First-principles data

Formula, Symmetry, Theory, Result
CuPt3Pd2, No. 15, r²SCAN, ⟨q_Bader⟩(Pd) 0.05 e; ⟨q_Bader⟩(Pt) -0.16 e; ⟨q_Bader⟩(Cu) 0.39 e
Pt3MgY2Si4, No. 115, r²SCAN, ⟨q_Bader⟩(Y) 1.78 e; ⟨q_Bader⟩(Mg) 1.59 e; ⟨q_Bader⟩(Pt) -2.21 e; ⟨q_Bader⟩(Si) 0.37 e
ordered YSBr0.5Cl0.5, No. 25, r²SCAN+rVV10, ⟨q_Bader⟩(Y) 2.08 e; ⟨q_Bader⟩(S) -1.35 e; ⟨q_Bader⟩(Br) -0.71 e; ⟨q_Bader⟩(Cl) -0.75 e
ScAgCsCl5, No. 15, r²SCAN+rVV10, ⟨q_Bader⟩(Cs) 0.88 e; ⟨q_Bader⟩(Ag) 0.62 e; ⟨q_Bader⟩(Sc) 2.02 e; ⟨q_Bader⟩(Cl) -0.70 e